crystal  space group  method  shear modulus [GPa]  Young's modulus [GPa]
SrTe2  I4/mcm, No. 140  r²SCAN+rVV10  23  57